First-principles data

* Si4O5N2 glass, one CO molecule, at one cell's bottleneck, in a ring of 6 Si, 1 N and 5 O atoms, centred 1.98 Å from the nearest atom of the undisturbed glass, closest contact C to O 2.39 Å: rev-vdW-DF2 on r2SCAN+rVV10 geometries (remark: not checked against measurements; a learned potential made the glass; for the intact gas, which may also react with the glass) barrier to permeation (highest point of the easiest path through the glass, relative to the free gas) 1.60 eV
* phosphorus-doped oxide (PSG) with 1 P per 8 Si (Si32P4O74 cell), one He atom, at one cell's bottleneck, in a ring of 5 Si, 1 P and 6 O atoms, centred 2.12 Å from the nearest atom of the undisturbed glass, closest contact He to O 2.33 Å: r2SCAN+rVV10 (remark: not checked against measurements; the glass is a bond-switching model) barrier to permeation (highest point of the easiest path through the glass, relative to the free gas) 0.29 eV, barrier to diffusion (highest point of the easiest path through the glass, relative to the lowest site) 0.34 eV, zero-point correction to the barrier to permeation 0.05 eV
* amorphous SiO2 of low density, one HCl molecule: rev-vdW-DF2 on r2SCAN+rVV10 geometries (remark: not checked against measurements; the glass is a bond-switching model; in some cells the top is approximate, as no saddle converged) barrier to permeation (highest point of the easiest path through the glass, relative to the free gas, median over 5 cells) 0.01 eV, barrier to diffusion (highest point of the easiest path through the glass, relative to the lowest site, median over 5 cells) 0.38 eV
* amorphous HfSiO4, one Ar atom, at one cell's bottleneck, in a ring of 3 Hf, 4 Si and 7 O atoms, centred 1.96 Å from the nearest atom of the undisturbed glass, closest contact Ar to O 2.47 Å: r2SCAN on r2SCAN+rVV10 geometries (remark: not checked against measurements; a learned potential made the glass; bonds of the glass change) barrier to permeation (highest point of the easiest path through the glass, relative to the free gas) 2.33 eV, barrier to diffusion (highest point of the easiest path through the glass, relative to the lowest site) 2.04 eV
* silicon (amorphous, hydrogenated, 10 at.% H, cell formula H12Si108), one CO molecule: r2SCAN on r2SCAN+rVV10 geometries (remark: not checked against measurements; a learned potential made the glass; for the intact gas, which may also react with the glass; may be too low, as a cell with no path isn't counted; in some cells the gas is partly an ion, which semilocal DFT favours) barrier to permeation (highest point of the easiest path through the glass, relative to the free gas, median over 2 cells) 2.11 eV, barrier to diffusion (highest point of the easiest path through the glass, relative to the lowest site, median over 2 cells) 1.71 eV
* non-crystalline SiO2 with 1 mol of OH per 6 mol of Si (simulation cell Si36O75H6), one NH3 molecule, at one cell's bottleneck, in a ring of 10 Si and 10 O atoms, centred 2.21 Å from the nearest atom of the undisturbed glass, closest contact H to O 2.02 Å: rev-vdW-DF2 on r2SCAN+rVV10 geometries (remark: not checked against measurements; the glass is a bond-switching model; a lower path may be missing) barrier to permeation (highest point of the easiest path through the glass, relative to the free gas) 0.43 eV, barrier to diffusion (highest point of the easiest path through the glass, relative to the lowest site) 1.34 eV
* H-free amorphous silicon oxycarbide with 9 at.% C (Si42C10O64 model), one H2O molecule, at one cell's bottleneck, in a ring of 7 Si and 7 O atoms, centred 2.28 Å from the nearest atom of the undisturbed glass, closest contact H to O 1.88 Å: PBE0-D3(BJ) on r2SCAN+rVV10 geometries (remark: not checked against measurements; the glass is a bond-switching model; for the intact gas, which may also react with the glass) barrier to permeation (highest point of the easiest path through the glass, relative to the free gas) 0.19 eV, barrier to diffusion (highest point of the easiest path through the glass, relative to the lowest site) 1.00 eV
* porous low-k organosilicate glass (SiCOH) with two methyl groups per three Si atoms (simulated as Si27C18O45H54), one HF molecule, at one cell's bottleneck, centred 2.59 Å from the nearest atom of the undisturbed glass, closest contact H to O 2.27 Å: r2SCAN on r2SCAN+rVV10 geometries (remark: not checked against measurements; the glass is a bond-switching model; a lower path may be missing) barrier to permeation (highest point of the easiest path through the glass, relative to the free gas) -0.15 eV, barrier to diffusion (highest point of the easiest path through the glass, relative to the lowest site) 0.27 eV